Calculated properties

| Formula | Symmetry | Case | Functional | Remark | Result |
|---|---|---|---|---|---|
| C6 Hf3 Nb1 Ta2 | P-3m1, No. 164 | - | rSCAN | - | density of states within about 0.4 eV of the Fermi energy 0.262 states/eV per atom |
| SrMnAs | P4/nmm | - | HSE06+D3(BJ) | not the ground state; doubtful: it relaxed to a cell whose proportions differ from the given one's by over 8%; without LO-TO splitting | top zone-centre optical mode 208 1/cm |
| Ba1 La1 | P-3m1, No. 164 | - | PET-OMat-S (machine-learned potential) | without LO-TO splitting | top zone-centre optical mode 101 1/cm |
| Al1 Ga3 Sr2 | P-6m2, No. 187 | - | HSE06 hybrid DFT | - | theoretical E_g 0.00 eV |
| Li3 Nb1 S3 Te1 | R3m, No. 160 | under biaxial strain of -1% in the (0001) plane | HSE06 hybrid DFT | - | theoretical lowest direct bandgap 3.359 eV |
| Nb3 S7 Se1 Sn1 | P3m1, No. 156 | - | DFT-LDA | - | density of states within about 0.4 eV of the Fermi energy 0.604 states/eV per atom |
| Cl2 Hg1 O2 Pb2 | C2/m, No. 12 | - | GGA-PBEsol | - | formation energy from the elements -1.03 eV per atom |
| Al1 O2 Pt1 | R-3m, No. 166 | - | SevenNet-0 (machine-learned potential) | - | cell volume per atom 10.8 Å³ per atom |